DFT results

HSE06-D3(BJ)//r2SCAN+rVV10 predicts that the reaction O-H* + Ru(EtCp)2 → O-Ru(EtCp)* + EtCpH (Ru(EtCp)2 = bis(ethylcyclopentadienyl)ruthenium) at a full inhibitor layer of (tert-butyl)(dimethylamino)dimethylsilane (bound by SiMe2(tBu)(NMe2) + H* → SiC6H15* + C2H7N; 0.7 per nm²) on methylated amorphous SiO2 (a model of SiOCH), with 2.8 Si-CH3 and 1.4 OH per nm² (1.45 nm² cell) (remark: not checked against measurements; one patch of a glass that a learned potential made; the slab may have a lower form) has a transition-state energy (relative to the separated reactants) of 1.89 eV, an activation barrier (from the adsorbed state) of 2.81 eV, a shift of the transition-state energy by the inhibitor (inhibited less uninhibited surface, each at its best site) of 0.65 eV, a reaction energy (from the separated reactants to the adsorbed products) of 1.17 eV and a reaction energy (from the separated reactants to the separated products) of 2.46 eV.
r2SCAN+rVV10 predicts that the reaction HfCp(NMe2)3 → C11H22HfN3* + H* (by C-H scission; HfCp(NMe2)3 = (cyclopentadienyl)tris(dimethylamido)hafnium) at a full inhibitor layer of isopropanol (bound by iPrOH → C3H7O* + ½ H2; 4.0 per nm²) on clean W(110) (1.48 nm² supercell) (remark: not checked against measurements; the top may be a constrained point on the way into the layer) has a transition-state energy (relative to the separated reactants) of 0.98 eV, an activation barrier (from the adsorbed state) of 1.77 eV and a shift of the transition-state energy by the inhibitor (inhibited less uninhibited surface, each at its best site) of 4.19 eV.
HSE06-D3(BJ)//r2SCAN+rVV10 predicts that the reaction [C6H5S]* + MoO2Cl2 → Cl* + [C6H5S]MoO2Cl at a full inhibitor layer of benzenethiol (bound by PhSH + NH2* → C6H5S* + NH3; 3.4 per nm²), less one molecule per cell, on non-crystalline Si3N4 with 4.3 surface NH2 and 4.3 surface NH per square nanometer (1.16 nm² supercell) (remark: not checked against measurements; its edge-sharing tetrahedra may be unusually reactive; one patch of a glass that a learned potential made; the slab has a lower form) has a transition-state energy (relative to the separated reactants) of 1.02 eV, an activation barrier (from the adsorbed state) of 2.26 eV, a reaction energy (from the separated reactants to the adsorbed products) of -0.84 eV and a reaction energy (from the separated reactants to the separated products) of 0.25 eV.
optB88-vdW//r2SCAN+rVV10 predicts that the reaction Ru(chd)(CO)3 → Ru(chd)(CO)2* + CO* (Ru(chd)(CO)3 = tricarbonyl(1,3-cyclohexadiene)ruthenium) at a full inhibitor layer of butanethiol (bound by BuSH → C4H9S* + ½ H2; 5.6 per nm²), less one molecule per cell, on bare TiN(100) (1.78 nm² cell) (remark: not checked against measurements; from a constrained structure, not a true saddle; the inhibitors move aside, over an unknown barrier; the reference layer relaxed to a lower form; the true top may be higher) has a transition-state energy (relative to the separated reactants) of 1.90 eV, an activation barrier (from the adsorbed state) of 2.61 eV and a shift of the transition-state energy by the inhibitor (inhibited less uninhibited surface, each at its best site) of 2.65 eV.
r2SCAN+rVV10 gives the reaction O-H* + MoO2Cl2 → O-MoO2Cl* + HCl at a full inhibitor layer of ethanol (bound by EtOH + OH* → C2H5O* + H2O; 5.4 per nm²) on amorphous Al2O3 with 7.2 OH per nm² (1.11 nm² cell) (remark: not checked against measurements; one patch of a glass that a learned potential made; the slab has a lower form) a transition-state energy (relative to the separated reactants) of -0.38 eV, an activation barrier (from the adsorbed state) of 0.52 eV, a reaction energy (from the separated reactants to the adsorbed products) of -0.41 eV and a reaction energy (from the separated reactants to the separated products) of -0.62 eV.
rev-vdW-DF2//r2SCAN+rVV10 gives the reaction HfCl4 → HfCl3* + Cl* at a full inhibitor layer of N,N-dimethylaniline (bound by PhNMe2 → C8H10N* + ½ H2; 1.9 per nm²) on clean Ru(0001) (1.57 nm² supercell) (remark: not checked against measurements; the inhibitors move aside, over an unknown barrier; the top may be a constrained point on the way into the layer) a transition-state energy (relative to the separated reactants) of 1.03 eV and a shift of the transition-state energy by the inhibitor (inhibited less uninhibited surface, each at its best site) of 3.36 eV.
ωB97M-V//r2SCAN+rVV10 predicts that the reaction [CH3S]* + Hf(NMe2)4 → NMe2* + [CH3S]Hf(NMe2)3 (Hf(NMe2)4 = tetrakis(dimethylamido)hafnium) at a full inhibitor layer of methanethiol (bound by MeSH + OH* → CH3S* + H2O; 3.3 per nm²), less one molecule per cell, on a-HfO2 with an OH site density of 6.7 sites/nm² (1.19 nm² supercell) (remark: not checked against measurements; from a constrained structure, not a true saddle; one patch of a glass that a learned potential made; the products lie above the transition state) has a transition-state energy (relative to the separated reactants) of -0.80 eV.